Calculated properties

Q: What does r²SCAN+U give for tetragonal WMo2O6 (P4_2/mnm, tetragonal)?
A: The bandgap pressure coefficient αP is -14.9 meV/GPa, the calculated bandgap volume deformation potential αV is 3.26 eV, the calculated volume deformation potential of the minimum direct band gap is 2.97 eV, the logarithmic volume derivative of the magnetic moment is 0.37 and the B is 219 GPa.

Task: estimate the r2SCAN meta-GGA result for tetragonal CoGa2Se4 (I-4, tetragonal).
Answer: bandgap pressure coefficient αP -35.6 meV/GPa, calculated bandgap volume deformation potential αV 1.56 eV, calculated volume deformation potential of the minimum direct band gap 0.66 eV, logarithmic volume derivative of the magnetic moment 0.13 and B 43.7 GPa

Q: What does r2SCAN meta-GGA give for monoclinic IrBiP (P2_1/c, monoclinic)?
A: The bandgap pressure coefficient αP is 20.0 meV/GPa, the calculated bandgap volume deformation potential αV is -2.83 eV, the calculated volume deformation potential of the minimum direct band gap is -2.56 eV and the B is 141 GPa.

Task: estimate the r2SCAN meta-GGA result for monoclinic ordered CaZr0.5Ti0.5N2 (P2/m, monoclinic).
Answer: bandgap pressure coefficient αP -7.3 meV/GPa, calculated bandgap volume deformation potential αV 1.34 eV, calculated volume deformation potential of the minimum direct band gap 1.34 eV and B 182 GPa